Simulation summary

* Zn3HgS2Se2 (P3m1, #156), neutral S vacancy (site 2 of 4), 48-atom simulation cell, with respect to the elemental phases: HSE (remark: doubtful: it includes the strain energy of another functional's geometry) defect formation energy 1.54 eV
* VCs2Br6 (Fm-3m, #225): HSE maximum local spin moment 1.105 μB
* NiFe4Hf (F-43m, #216): HSE mean atomic volume 13.8 Å^3/atom
* InIr2Sr2Si (P4mm, #99), Hf substitutional on Sr (9-fold site), 1 out of 8: GGA-PBEsol density of states within about 0.4 eV of the Fermi energy 0.526 states/eV per atom
* Sn3ZrSe8 (P2/m, #10), two-dimensional structure, 2-layer: r²SCAN+D3(BJ) (remark: doubtful: the cell may not be fully relaxed) conduction band minimum below the vacuum level 5.83 eV
* Ni2Pd5Co3 (P3m1, #156): r²SCAN single-crystal elastic constant C13 130.0 GPa, single-crystal elastic constant C33 308.6 GPa, single-crystal elastic constant C44 49.93 GPa, maximum local spin moment 2.222 μB, Poisson's ratio (Voigt–Reuss–Hill average) 0.354
* α-stannous selenide, Bi substitutional on Sn, 1 out of 16: HSE calculated largest energy gap near the Fermi level 0.748 eV, calculated energy gap between occupied and unoccupied states 0.000 eV [experimental value: undoped SnSe (orthorhombic, Pnma): band gap = 0.9 eV]
* AuIrCa (Imma, #74): GGA-PBEsol mean atomic volume 18.9 Å^3/atom
* NiTa2O6 (nickel tantalate) (P42/mnm, #136), P substitutional on Ni, 1 out of 4: r²SCAN net spin magnetisation per cell 5 μB, maximum local spin moment 1.552 μB
* Al8AgNi6Pt (Cmmm, #65), neutral Ni vacancy (site 2 of 3), 32-atom simulation cell, with respect to the elemental phases: GGA-PBEsol defect formation energy 1.13 eV
* TaMoS2Te2 (Pm), sheet, 1 layer: HSE (remark: doubtful: it includes the strain energy of another functional's geometry) E_f -0.67 eV per atom
* MoNbS2Se2 (Pm, #6): GFN1-xTB (tight binding) (remark: doubtful: it relaxed to a cell whose proportions differ from the given one's by over 8%) density of states within about 0.4 eV of the Fermi energy 0.522 states/eV per atom